{"compound": "Pd2Au2Zn", "space_group": "C2/m, monoclinic", "method": "r2SCAN meta-GGA", "field gradient Vzz (Zn) [×10²¹ V/m²]": -0.90, "field gradient's asymmetry (Zn)": 0.84, "quadrupole coupling size (Zn) [MHz]": 2.66, "highest NQR line (Zn) [MHz]": 0.723}
{"compound": "Pt3AuB", "space_group": "C2/m, monoclinic", "method": "r2SCAN meta-GGA", "states at Fermi level with spin-orbit coupling [per eV per atom]": 0.33}
{"compound": "AlTe", "space_group": "R-3m, rhombohedral", "method": "r²SCAN+rVV10", "energy above hull [meV/atom]": 4, "cohesive energy [eV/atom]": 3.56, "density [g/cm³]": 4.09, "formation energy with spin-orbit coupling [eV/atom]": -0.429}
{"compound": "RbNa2Np2O7", "space_group": "I4/mmm", "method": "HSE06 hybrid DFT", "calculated band gap [eV]": 3.01}
{"compound": "Tl2UBr2Cl4", "space_group": "C2/m, monoclinic", "method": "r²SCAN+U", "electrons per atom (filled shells, Br 4p)": 5.3, "band centre from the valence band top (filled shells, Br 4p) [eV]": -1.74, "electrons per atom (filled shells, Cl 3p)": 5.3, "band centre from the valence band top (filled shells, Cl 3p) [eV]": -2.55}
{"compound": "Sc2Re3Al", "space_group": "P63/mmc, hexagonal", "method": "r2SCAN meta-GGA", "wavelength (dip in reflectance) [nm]": 720, "reflectance (dip in reflectance) [%]": 53}
{"compound": "Ta2NiAl3", "space_group": "R-3m, rhombohedral", "method": "r2SCAN meta-GGA", "resistivity times mean free path along worst axis [×10⁻¹⁶ Ω m²]": 16.6}
{"compound": "RbK2SeF", "space_group": "P4/mmm", "method": "HSE06 hybrid DFT", "calculated least direct gap [eV]": 3.13, "calculated band gap with spin-orbit coupling [eV]": 3.01, "calculated least direct gap with spin-orbit coupling [eV]": 3.01}